First-principles data

| compound | case | method | result |
|---|---|---|---|
| gaseous SiHCl3 | name: trichlorosilane (TCS) | ωB97M-V//ωB97X-D3(BJ) | change in the cation's energy on relaxing from the neutral's geometry -0.53 eV |
| gaseous ZrF2(NMe2) | name: (dimethylamido)difluorozirconium | ωB97M-V//ωB97X-D3(BJ) | change in the cation's energy on relaxing from the neutral's geometry -0.17 eV; change in the anion's energy on relaxing from the neutral's geometry -0.04 eV |
| gaseous InFCl | name: chlorofluoroindium | ωB97M-V//ωB97X-D3(BJ) | change in the cation's energy on relaxing from the neutral's geometry -1.08 eV; change in the anion's energy on relaxing from the neutral's geometry -0.52 eV |
| gaseous Ru(allyl)Cl(CO)3 | name: (allyl)tricarbonylchlororuthenium | ωB97M-V//ωB97X-D3(BJ) | change in the cation's energy on relaxing from the neutral's geometry -0.82 eV |
| gaseous RhMe(CO)2 | name: dicarbonyl(methyl)rhodium | ωB97M-V//ωB97X-D3(BJ) | change in the cation's energy on relaxing from the neutral's geometry -0.69 eV; change in the anion's energy on relaxing from the neutral's geometry -0.33 eV |
| gaseous SiF2(OH)2 | name: difluorodihydroxysilane | ωB97M-V//ωB97X-D3(BJ) | change in the cation's energy on relaxing from the neutral's geometry -1.05 eV |
| gaseous AgMe | name: methylsilver | ωB97M-V//ωB97X-D3(BJ) | change in the cation's energy on relaxing from the neutral's geometry -0.25 eV; change in the anion's energy on relaxing from the neutral's geometry -0.04 eV |
| gaseous GeEt2 | name: diethylgermanium | ωB97M-V//ωB97X-D3(BJ) | change in the cation's energy on relaxing from the neutral's geometry -0.43 eV; change in the anion's energy on relaxing from the neutral's geometry -0.08 eV |